According to r²SCAN, V3Ni5Sb5 in C2 has an antimony 5p occupation number per atom of 3.7 and a mean energy of the filled antimony 5p states measured from the valence band edge of -3.34 eV.